First-principles data

* a shorted capacitor of polar (Pca21) HfO2 (001) between RhAl(110) electrodes, 8 cation planes thick, CsCl-type RhAl strained to fit the film, abrupt single-domain model, polarization counted from cubic fluorite, polarized from bottom to top, with one O moved from the film's outermost layer into the electrode at the bottom interface, one per 79 Å², neutral cell: r2SCAN+rVV10 (remark: not checked against measurements; an electrode reconstructed) defect-induced Bader electron gain of the bottom electrode's own atoms -0.56, excess Bader electron count due to the defect, summed over the top electrode's own atoms -0.07, q_Bader of the moved O -1.52 e, penetration of the moved O beyond the electrode's first metal layer 1.03 angstrom